- hexagonal Br2 F1 Rb1 (P6_3/mmc, #194): DFT (r2SCAN) cell volume per atom 35.5 Å³/atom
- tetragonal Ca1 Ge2 Ni2 (I4/mmm, #139): DFT (r2SCAN) formation energy from the elements -0.56 eV/atom
- orthorhombic Cu1 K2 Sb1 (Cmcm, #63): r2SCAN+rVV10 theoretical density 3.45 g/cm³, decomposition energy (negative if stable) 30 meV/atom, cohesive energy (E_coh) 2.58 eV/atom
- tetragonal Au2 Mg1 S2 (P4_12_12, #92): hybrid DFT (HSE06) calculated smallest direct band-gap energy Eg,dir 2.74 eV
- orthorhombic Er2 Pb1 Rh2 (Cmmm, #65), spin-paired calculation: DFT (r2SCAN) (remark: 4f levels left out) calculated E_gap 0.00 eV
- Si: silicon with 2 O added, structure c92d69: DFT (r2SCAN) energy relative to the starting structure -0.52 eV
- CuGaSe2, doped with 10^20.7 cm⁻³ Zn, grown at 950 °C with anion share 0.9 and copper share 1 and 10^0 bar of hydrogen, annealed at 400 °C: HSE (33% exact exchange) defect energies with mass action log10 p (cm^-3) 19.99, decimal logarithm of the compensation charge density in cm⁻³ 20.32, log10 of the solubility limit in cm⁻³ 20.86, supersaturation (μ − μ_sat) -0.0391 eV
- orthorhombic Al4 Gd1 Ni1 (Cmcm, #63): DFT (r2SCAN) total magnetic moment per atom 0.00 μB/atom
- (0001) hexagonal Er5 Pt3 surface (P6_3/mcm, #193): DFT (r2SCAN) specific surface energy 1.02 J m-2
- orthorhombic Ba1 O2 Ra1 (Pmmn, #59): DFT (r2SCAN) cell volume per atom 22.4 Å³/atom
- orthorhombic Mg3 N1 P1 (Pnma, #62): r2SCAN+rVV10 total magnetic moment per atom 0.00 μB/atom
- β-Ca2SiO4 (P21/c), neutral Ca vacancy: DFT (r2SCAN) change in total cell magnetization due to one vacancy 2 μ_B
- Tl2C2O5 (C2/c): hybrid DFT (HSE06) calculated E_gap 4.33 eV
- orthorhombic Ce3 Co2 Ge2 (Immm, #71): DFT (r2SCAN) formation energy from the elements -0.52 eV/atom
- HfO2: the (−111) surface of monoclinic HfO2 with 1 O and 4 H added, structure bf6a74: our DFT code (PBEsol) energy relative to the starting structure -1.89 eV
- SiC: 4H-SiC with 2 N added and 3 C removed, in charge state +2, structure eb425d: our DFT code (PBEsol) energy relative to the starting structure 0.01 eV
- tetragonal Al1 Ni1 Pt2 (P4/mmm, #123): DFT (r2SCAN) cell volume per atom 13.5 Å³/atom
- hexagonal Au1 S2 Ti1 (P-6m2, #187): DFT (PBE) highest magnetic moment on any atom 0.57 μ_B, magnetization 0.00 T, magnitude of the spin polarization at the Fermi level 0.0 %, energy change from FM to the most stable non-FM ordering -16 meV per magnetic atom
- monoclinic Al2 S2 Te1 (Cc, #9): r2SCAN+rVV10 theoretical density 3.32 g/cm³, decomposition energy (negative if stable) 74 meV/atom, cohesive energy (E_coh) 4.17 eV/atom
- orthorhombic Al1 Li3 Se3 (P222_1, #17): r2SCAN+rVV10 formation energy from the elements -1.29 eV/atom
- rhombohedral Ca1 K2 O12 Sb4 (R-3, #148): DFT (r2SCAN) weighted surface energy γ̄ (Wulff shape) 0.51 J m-2, fraction of the Wulff shape covered by the predominant {hkl} family 58 %, equilibrium morphology flatness 3.4, elongation of the Wulff shape 1, ΔEf (5 nm particle) -1.835 eV/atom
- monoclinic Bi1 Cl6 Tl1 (C2/m, #12): vdW-DF3-opt2 total magnetic moment per atom 0.00 μB/atom
- (10-10) vanadium aluminum carbide MAX phase surface (P6_3/mmc, #194): r2SCAN+rVV10 E_vac − EF 4.37 eV
- (0 0 1) monoclinic Hf2 Ir2 Os1 Pt3 surface (C2/m, #12): DFT (r2SCAN) E_vac − EF 4.94 eV
- trigonal Cs1 Sn2 (P-3m1, #164): DFT (PBE) total magnetic moment per atom 0.00 μB/atom
- tetragonal Cd1 F4 Pb1 (P4/mmm, #123): DFT (r2SCAN) total magnetic moment per atom 0.00 μB/atom
- triclinic Al1 Be3 Ga7 I16 (P1, #1): r2SCAN+rVV10 electron DOS mass 0.81 m_e, m*e along the lightest axis 0.45 m_e, heaviest principal electron mass 1.35 m_e, energy of the next band above the CBM at the same k-point, relative to the CBM 0.05 eV, valence-band DOS effective mass 1.94 m_e, minimum eigenvalue of the hole effective-mass tensor 0.84 m_e
- LiSrPd4 (Cmmm): DFT (LDA) theoretical density 8.41 g/cm³, total density of states (TDOS) at EF 0.48 per eV per atom
- Sn in strained Al30Ga18N48 (ε = +1%): our DFT code (r2SCAN, Freysoldt) (+/−) level depth -0.000195 eV, correlation energy (U) 0.0932 eV
- orthorhombic ZrP2 (zirconium diphosphide) (Pnma, #62), (1 1 1) surface plane: DFT (r2SCAN) specific surface energy 1.20 J m-2
- Hg-doped GaAs (1×10¹³ cm⁻³) under +0.3% strain: VASP (r2SCAN) (remark: the next with an even envelope) spacing to the next energy level 12.5 meV
- orthorhombic BiPO4 (bismuth(III) phosphate) (Pbcn, #60): DFT (r2SCAN) decomposition energy (negative if stable) 32 meV/atom